When Al7GaTe3Se3S2 (Pm, No. 6) is calculated with PBE+D4, the conduction-band effective mass is 0.57 mₑ.

We ran LDA on a neutral Hg-on-Te antisite in Hg3S2Te (P3m1) (24-atom cell, from the pure elements) (remark: doubtful: it includes the strain energy of another functional's geometry) and found that its defect formation enthalpy ΔH_f is 1.29 eV.